Crystal & Symmetry & Method & Result & observed \\
\hline
Sb2AsS2 & C2/m & r2SCAN+rVV10 & incompressibility 34 GPa & - \\
AlZr$_{4}$N$_{3}$ & Pm-3m, No. 221 & DFT (r2SCAN) & formation enthalpy -1.0 eV/atom & - \\
ZrSbSe(010) surface & Immm, No. 71 & r2SCAN+rVV10 & workfunction 4.7 eV & - \\
MgCdO$_{2}$(10-14) surface & R-3m, No. 166 & DFT (r2SCAN) & surface energy γ 0.8 J/m^2 & - \\
Ni$_{3}$Zn & I4/mmm, No. 139 & DFT (r2SCAN) & incompressibility 192 GPa & - \\
YV6Sn6 & P6/mmm & r2SCAN+rVV10 & incompressibility 133 GPa & - \\
Na$_{2}$TeO$_{4}$ & Pbcn, No. 60 & DFT (r2SCAN) & formation enthalpy -1.6 eV/atom & Na2TeO4 (phase not stated): formation enthalpy -313 kcal/mol, or -1.94 eV/atom (298 K) \\
FeNiSi & Pnma & DFT (r2SCAN) & incompressibility 173 GPa & - \\